DFT results

With r²SCAN+rVV10, we obtain for In1 S3 Sc1 (space group P21/m, no. 11) a heat of formation of -1.5 eV atom⁻¹.

With DFT-HSE06, we obtain for Pt2 Ru1 Sc3 (space group P4/mmm, no. 123) (remark: doubtful: it includes the strain energy of another functional's geometry) a heat of formation of -1.2 eV atom⁻¹.

With DFT (LDA), we obtain for Ba2 Cl6 Sr1 (space group P-62m, no. 189) a heat of formation of -2.8 eV atom⁻¹.

With DFT-PBEsol, we obtain for Pd3Ge (space group Pnma) a heat of formation of -0.5 eV atom⁻¹.

Calculations on Cr1 Nb1 (space group Pm-3m, no. 221) with DFT-HSE06 (remark: doubtful: it includes the strain energy of another functional's geometry) yield a heat of formation of 0.5 eV atom⁻¹.

Calculations on Fe1 Ru1 Sc1 Zr1 (space group F-43m, no. 216) with MACE-MPA-0 (machine-learned potential) yield a heat of formation of -0.4 eV atom⁻¹.

Calculations on Sr3HfFeRuO9 (space group P3m1) with SCAN+rVV10 (remark: doubtful: it includes the strain energy of another functional's geometry) yield a heat of formation of -2.8 eV atom⁻¹.

With GAM, we obtain for B4 C4 Li3 Na1 (space group P-6m2, no. 187) a heat of formation of 0.0 eV atom⁻¹.